Simulation summary

gaseous Pt(CO)3(CNMe)⁻, doublet, in loosely held pieces, anion of: tricarbonyl(methyl isocyanide)platinum
functional: ωB97X-D3(BJ)
shortest Pt-C distance: 1.905 Å